With TASK, we obtain for Ga (space group Cmcm) (remark: not checked against measurements; the lattice has imaginary phonons at 295 K in one or more functionals) a ballistic conductance per area (across the (001) plane) of 1.21 ×10¹⁵ S/m², a ballistic conductance per area (across the (100) plane) of 0.862 ×10¹⁵ S/m², a ballistic conductance per area (across the (010) plane) of 0.945 ×10¹⁵ S/m², a ballistic conductance per area (across the (110) plane) of 0.879 ×10¹⁵ S/m², a ballistic conductance per area (across the (101) plane) of 1.07 ×10¹⁵ S/m² and a ballistic conductance per area (across the (011) plane) of 1.14 ×10¹⁵ S/m². With optB88-vdW//rev-vdW-DF2, we obtain for the CH3C(C)CH3 adsorbate on Ru(10-11) (remark: the same calculation in rev-vdW-DF2 missed its lab check) a formation energy (against CH4(g) and H2(g)) of 2.14 eV. Calculations on a Zn atom (bonded to 4 O at 1.89 to 2.32 Å) in amorphous In-Ga-Zn oxide (In:Ga:Zn = 1:3:6) (defect-free, quenched sample 2) with HSE06 on r²SCAN geometries (remark: such values missed their lab check; a learned potential made the glass) yield a quadrupole coupling C_Q of ⁶⁷Zn of 35.3 MHz. Calculations on a metal-ferroelectric-metal stack of (111)-oriented Pca2_1 Hf0.5Zr0.5O2 and V-terminated VN(111) at zero bias (6 cation planes thick, ordered alloy, rock-salt VN strained to fit the film, abrupt single-domain model, polarization counted from cubic fluorite, planes counted from the interface that the polarization points away from) with r²SCAN+rVV10 (remark: not checked against measurements; the electrode is strained by up to 6.9%; an electrode reconstructed) yield a mean cation Bader charge in cation plane 1 of 2.41 e, a mean cation Bader charge in cation plane 2 of 2.67 e, a mean cation Bader charge in cation plane 3 of 2.67 e, a mean cation Bader charge in cation plane 4 of 2.67 e, a mean cation Bader charge in cation plane 5 of 2.67 e and a mean cation Bader charge in cation plane 6 of 2.16 e. With r2SCAN, we obtain for an O atom (neighbours Ga at 1.83 Å (which has 4 O), Ga at 1.89 Å (4 O), In at 2.20 Å (6 O)) in low-density a-InGaZnO4 (ρ = 5.53 g/cm³) (quenched sample no. 5, free of defects) (remark: not checked against measurements; a learned potential made the glass) an initial-state O 1s binding-energy shift (relative to its element's mean in the defect-free film) of 0.02 eV. With HSE06-D3(BJ)//r²SCAN+rVV10, we obtain for the reaction Zn(NMe2)2* → Zn vacancy + Zn(NMe2)2(g) at a top Zn atom (originally bonded to 4 Cl) on δ-ZnCl2 (100) slab (1.82 nm² surface cell) (remark: not checked against measurements) a desorption energy of the etch product of 3.61 eV. With r²SCAN+rVV10, we obtain for an unsupported (100) nanosheet comprising 12 cationic layers of orthorhombic Pca21-HfO2 (polar along c, both faces bare) (remark: not checked against measurements) a mean bond length of O bound to 2 cations (at the surface) of 2.01 Å, a mean Bader charge of O bound to 2 cations (at the surface) of -1.27 e, a mean bond length of O bound to 3 cations (at the surface) of 2.07 Å, a mean Bader charge of O bound to 3 cations (at the surface) of -1.30 e, a mean bond length of O bound to 4 cations (at the surface) of 2.22 Å and a mean Bader charge of O bound to 4 cations (at the surface) of -1.34 e. Calculations on a reconstructed, initially clean β-Ga2O3(010) surface with 14.6 adsorbed H atoms per nm² (1.37 nm² surface cell) with r²SCAN+rVV10 (remark: a rebuilt layer, which a real surface needn't reach) yield a mean Bader charge (added H bonded to 1 O) of 0.61 e and a mean H-O bond length (added H bonded to 1 O) of 0.972 Å. With rev-vdW-DF2, we obtain for an antiparallel bilayer of CdI2-type CaCl2 on InSe in AbbA CbA stacking (stacking notation starts at the bottom, capitals mark anions, common in-plane lattice imposed on the layers) (remark: not checked against measurements) an electrostatic potential step (vacuum above minus below) of 128.5 mV, an interlayer shear mode of rigid layers of 17.1 cm-1 and an interlayer breathing mode of rigid layers of 30.9 cm-1. Calculations on the Σ43 (335)[1-10] symmetric tilt grain boundary in rock-salt TaC with r2SCAN yield a shortest C-C distance of 1.54 Å, a shortest C-Ta distance of 2.09 Å and a shortest Ta-Ta distance of 2.69 Å. With transition-state theory on HSE06-D3(BJ)//r²SCAN+rVV10, we obtain for the reaction O-H* + RuO4 → O-RuO3(OH)* at a full inhibitor layer of 1,3-dimethylimidazol-2-ylidene (bound by IMe + H* → C5H9N2*; 0.7 per nm²) on OH-terminated amorphous SiO2 (4.1 OH nm⁻²) (10 Pa gas pressure, 1.45 nm² cell) (remark: not checked against measurements; its electronic state is in doubt; one patch of a glass that a learned potential made; the product can fall back, so it assumes a further step that takes 1 s; the slab has a lower form; with estimated vibrations) a log10 of the net rate per site in s⁻¹, ignoring competing reactions (150 °C) of -19.4, a log10 of the net rate per site in s⁻¹, ignoring competing reactions (250 °C) of -18.1 and a log10 of the net rate per site in s⁻¹, ignoring competing reactions (350 °C) of -17.1. With r²SCAN+rVV10//rev-vdW-DF2, we obtain for the sublimation Al2(C4H11N2)2(Me)4(s) → Al2(C4H11N2)2(Me)4(g) (C4H11N2 has SMILES CC(C)(C)N[NH-]) (molecular crystal, space group Pca21, 4 formula units per primitive cell, hypothetical packing copied from the Ga analogue, an ordered model of a disordered crystal) (remark: the same calculation in rev-vdW-DF2 missed its lab check on differences between like compounds) a static sublimation energy (no vibrations) of 124.8 kJ/mol and a sublimation enthalpy at 298 K (estimated as the static energy minus 2RT) of 119.8 kJ/mol. Calculations on the reaction Ru(EtCp)2 → C14H17Ru* + H* (by C-H scission, on the surface's metal atoms; Ru(EtCp)2 = bis(ethylcyclopentadienyl)ruthenium) at a full inhibitor layer of butanethiol (bound by BuSH → C4H9S* + ½ H2; 5.6 per nm²) on clean (100) surface of TiN (10 Pa gas pressure, 1.78 nm² cell) with transition-state theory on optB88-vdW//r²SCAN+rVV10 (remark: not checked against measurements; from a constrained structure, not a true saddle; its electronic state is in doubt; the final products' energy is unknown; the inhibitors move aside, over an unknown barrier; the reference layer relaxed to a lower form; with estimated vibrations) yield a log10 of the net rate per site in s⁻¹, ignoring competing reactions (150 °C) of -41.9, a log10 of the net rate per site in s⁻¹, ignoring competing reactions (250 °C) of -34.1 and a log10 of the net rate per site in s⁻¹, ignoring competing reactions (350 °C) of -28.8. Calculations on the etch step (*N)SiF3 + HF(g) + H2O(g) → *NH + H2O(g) + SiF4(g) (HF breaking the last Si-N back bond, with H2O as the proton's relay; once the site has reacted with 2 HF) on β-Si3N4(0001) slab capped with 6.0 OH/nm² and 6.0 NH/nm² (1.50 nm² surface cell) with r²SCAN+rVV10 (remark: not checked against measurements; the surface is metastable, as it has a lower form) yield a co-adsorption energy of both molecules before reaction (negative if bound) of -1.33 eV, a reaction energy (from the separated reactants to the separated products) of -0.84 eV, a reaction energy (from the separated reactants to the adsorbed products, before desorption) of -1.79 eV and a desorption energy of both gaseous products of 0.95 eV. Calculations on *Ti(CH3)Cl2 → *TiCl2 + *CH3 on the Al-terminated (110) facet of Al3Ti with r²SCAN+rVV10//rev-vdW-DF2 (remark: this method puts whole depositions too far uphill; may include the slab's own magnetism) yield a reaction energy (each species adsorbed separately) of 0.35 eV. Calculations on gaseous IrMeF⁺ (rearranged, cation of: fluoro(methyl)iridium) with ωB97M-V//ωB97X-D3(BJ) yield a ground-state spin multiplicity of 1. With HSE06 on r²SCAN geometries, we obtain for substitutional B on the Si site at the Si-core 30° Shockley partial in the basal plane of SiC (space group No. 186) (4H polytype, Burgers vector 1/3⟨1-100⟩, line along ⟨11-20⟩, glide plane (0001), core structure: glide set, with its core atoms paired along the line, one defect per 12.3 Å of line) (remark: the same calculation in r2SCAN missed its lab check in Si) a binding energy to the dislocation (positive if they attract, Fermi level 0.72 eV above the valence band) of 2.93 eV and a binding energy to the dislocation (positive if they attract, Fermi level 2.96 eV above the valence band) of 0.72 eV. Calculations on single Ag atom on bicrystalline freestanding monolayer h-BN, 21.8° tilt boundary, 5-7 ring structure with B-B bonds with HSE06+rVV10 on r²SCAN+rVV10 geometries (remark: not checked against measurements) yield a barrier to pass through the sheet from where it lands (from above) of 5.85 eV and a barrier to pass through the sheet from where it lands (from below) of 5.63 eV. Calculations on anti-CdI2-type Ti2O (crystal structure from r2SCAN) with r²SCAN + Boltzmann transport with a constant mean free path (remark: this method missed its lab check) yield an apparent carrier density from the size of the mean Hall coefficient at 295 K of 2.47 ×10²² cm⁻³ and a Hall mobility at 295 K per nm of mean free path of 1.57 cm²/(V s). With PBE0-D3(BJ)//ωB97X-D3(BJ), we obtain for the gas-phase dissociative electron attachment e⁻ + Hf(NEt2)2 → Hf(NEt2) + NEt2⁻ (remark: not checked against measurements) a thermochemical threshold energy at 0 K of 3.05 eV. Calculations on Re on Cu's site in theta-CuAl2 (space group I4/mcm) with PBEsol (remark: not checked against measurements) yield a lowest principal value of the elastic dipole (positive if it expands the crystal) of 3.4 eV, a middle principal value of the elastic dipole (positive if it expands the crystal) of 4.9 eV and a highest principal value of the elastic dipole (positive if it expands the crystal) of 4.9 eV. Calculations on a Mo atom (in C5MoO5; bonded to 5 C, and to 2 Si and Co of the surface) of reacted Mo(CO)6 (split into C5MoO5 (on Co and Si) and CO (on Co)) on Si-terminated bare CoSi2(111) surface (outermost trilayer Si-Co-Si) (areal coverage of 0.91 per square nanometer) with r²SCAN ΔSCF on r²SCAN+rVV10 geometries (remark: its lab check passed, but had no case like this; its calibration, in a metal, may not carry over; other products may be lower; less sure for a transition metal in a compound) yield a core-level Mo 3d5/2 binding energy (from the Fermi level, calibrated to one measured line) of 228.06 eV. Calculations on the gas-phase dissociative electron attachment e⁻ + RhCp(C2Me2) → Rh(C2Me2) + Cp⁻ (C2Me2: 2-butyne) with r²SCAN-D4//ωB97X-D3(BJ) (remark: not checked against measurements) yield a thermochemical threshold energy at 0 K of 2.13 eV. Calculations on a neutral Ir-site vacancy (VIr) in IrO2 (space group No. 136) (Δμ_Ir = 0 relative to the pure element) with RPBE on rescaled r²SCAN geometries (remark: not checked against measurements) yield a formation energy of 2.3 eV.